First-principles data

the reaction Ti(N(CH3)2)(Cp)* → Ti(Cp)* + N(CH3)2* on Si/Ti-terminated C54-TiSi2(131) (axes a < b < c) was studied in rev-vdW-DF2 (remark: this method puts whole depositions too far uphill), where its reaction energy (each species adsorbed separately) equals 0.88 eV. an extra N atom in amorphous WSi2 (mean over cells, no tunneling) was studied in RPBE + harmonic transition-state theory on rescaled r2SCAN geometries and vibrations (remark: not checked against measurements; for H in metallic glasses such barriers are mostly above the measured ones; a learned potential made the glass; may be off by several orders of magnitude), where its log10 of the diffusivity in m²/s (25 °C) equals -39.2, its log10 of the diffusivity in m²/s (100 °C) equals -32.6 and its log10 of the diffusivity in m²/s (400 °C) equals -21.1. (2,4-dimethylpentadienyl)(ethylcyclopentadienyl)ruthenium adsorbed on a full inhibitor layer of butylphosphonic acid (bound by BuPO3H2 → PC4H10O3* + ½ H2; 5.6 per nm²) on clean TiN(100) (1.78 nm² surface unit cell, gas-phase pressure of 10 Pa) was studied in transition-state theory on optB88-vdW//r2SCAN+rVV10 (remark: not checked against measurements; its electronic state is in doubt; with estimated vibrations), where its log10 of the equilibrium fractional coverage by the intact molecule, ignoring reactions (250 °C) equals -10.0. An O atom (bonded to 4 Zn; 3.56 Å from the defect) at an O vacancy holding one H (charge -1; as H on metal; the missing O was bonded to 2 Ga and 1 Zn; nearest metals Zn at 1.6 Å, Ga at 1.8 Å, Zn at 3.0 Å, Ga at 3.2 Å and Zn at 3.3 Å) in amorphous gallium-zinc oxide (1:2 Ga:Zn) was studied in HSE06 on r2SCAN geometries (remark: such values missed their lab check; a learned potential made the glass; metals trap two of the electrons, and in HSE06 such forms are almost never as stable as charge +1), where its quadrupole coupling C_Q of ¹⁷O equals 4.75 MHz. The reaction SnCl4(g) + H* → SnCl3* + HCl(g) (exchange with a surface group; the two bonds swap partners) at a surface Si atom at a step's edge on H-covered Si(001)-2×1 with unrebonded SB steps (4.73 nm² cell) was studied in HSE06-D3(BJ)//r2SCAN+rVV10 (remark: not checked against measurements), where its adsorption energy before reaction (negative if bound) equals -0.52 eV, its reaction energy (from the separated reactants to the separated products) equals -0.28 eV, its reaction energy (from the separated reactants to the adsorbed products, before desorption) equals -0.58 eV and its desorption energy of the gaseous product equals 0.30 eV. Within B2GP-PLYP-D3(BJ)//ωB97X-D3(BJ), the gas-phase dissociation HNEtMe → NHEt + CH3 (parent molecule: ethylmethylamine) (remark: not checked against measurements) is found to have a bond dissociation energy at 0 K of 3.33 eV. Within r2SCAN, Cl interstitial in amorphous In-Ga-Zn-O (In:Ga:Zn = 1:2:1) (charge -1, as a chloride ion, with Cl bonded to Zn at 2.27 Å, Zn at 2.67 Å) (remark: a learned potential made the glass) is found to have a highest harmonic wavenumber of the defect's atoms, with the host held of 282 cm-1 and a Bader charge of that Cl of -0.69 e. Within r2SCAN, Mo at the Σ11 (113)[1-10] symmetric tilt grain boundary of fcc Ir (substitutional at an Ir site 1.3 Å from the GB plane, one solute per 0.86 nm²) (remark: this method missed its lab check) is found to have a segregation energy from a substitutional site in bulk Ir (negative if bound) of 0.06 eV. Within RPBE on r2SCAN+rVV10 geometries, one Co atom on free-standing monolayer 1H-WS2 with a vacancy of one W and three of its S neighbours (cut from the upper face) (remark: the same calculation in r2SCAN+rVV10 missed its lab check) is found to have a binding energy (at its deepest site, against the free atom, positive if bound) of 4.83 eV, an energy relative to the free atom (at the transition state for passing through) of -4.88 eV, an energy relative to an adatom on the pristine sheet (at its deepest site) of -3.13 eV and an energy relative to an adatom on the pristine sheet (at the transition state for passing through) of -3.17 eV. anatase TiO2 with 1 Ti replaced by Ge in a supercell of 8 formula units (fully relaxed, P-42m, axes of the ideal anatase cell, a ≤ b) was studied in PBEsol on r2SCAN+rVV10 geometries (remark: not checked against measurements), where its mean Born effective charge of O along a equals -3.07 e, its mean Born effective charge of O along b equals -3.07 e and its mean Born effective charge of O along c equals -2.74 e. Within PBEsol ΔSCF on r2SCAN+rVV10 geometries, an F atom (bonded to Ge of the surface; one of 3 alike) of reacted ClF3 (split into Cl (on Ge) and 3 × F (on Ge)) on clean Ge(100)-p(2×2) with buckled dimers (0.78 nm⁻² coverage) (remark: other products may be lower) is found to have a core-level F 1s binding energy (from the vacuum level of the adsorbate-free surface, calibrated to one measured line) of 688.78 eV. Within ωB97M-V/C-PCM//B3LYP-D4, the aqueous reaction H2O + H15FOSi10 (SMILES O[Si]1(F)[SiH]2[SiH2][SiH]3[SiH2][SiH]([SiH2]2)[SiH2][SiH]1[SiH2]3) → H17FO2Si10 (SMILES O[Si](O)(F)[SiH]1[SiH2][SiH]2[SiH2][SiH2][SiH2][SiH]([SiH2]2)[SiH2]1) (1 M in pure H2O, no dissociation, no explicit solvent waters) (remark: checked against only a few measurements) is found to have a Gibbs energy of reaction at 25 °C of -79.3 kJ/mol. gaseous WFCl5⁺ (doublet, cation of: pentachlorofluorotungsten) was studied in ωB97X-D3(BJ), where its zero-point energy equals 0.261 eV, its lowest harmonic wavenumber equals 62 cm-1 and its highest harmonic wavenumber equals 711 cm-1. Within r2SCAN+rVV10, the reaction Ru(tmm)(CO)3 → Ru(tmm)(CO)2* + CO* (Ru(tmm)(CO)3 = tricarbonyl(trimethylenemethane)ruthenium) at a full inhibitor layer of pyridine (bound by pyridine → pyridine*; 2.5 per nm²) on bare (0001) face of ruthenium (surface cell area 1.57 nm²) (remark: the inhibitors move aside, over an unknown barrier) is found to have a Bader charge of the reacting C atom at the transition state of 0.74 e. Within DD-PBE0 on HSE06 geometries, substitutional W on the Hf site in baddeleyite-type hafnium oxide (charge -2, spin 1, about C1 symmetry, nucleus: Hf with 7 O at 2.04 to 2.25 Å, 3.45 Å from the atom with the most spin) (remark: this charge is never the stable one) is found to have a net spin on the atom (in its Voronoi cell) of 0.009 electrons. Within r2SCAN+rVV10, an interstitial proton bonded to oxygen at a (11-20)-oriented 180° domain wall of wurtzite ZnO (armchair inversion domain boundary, defect charge state +1, one defect per 116 Å² of wall area, wall kept planar as it moves) (remark: not checked against measurements) is found to have a barrier for the same area of wall without the defect of 0.975 eV.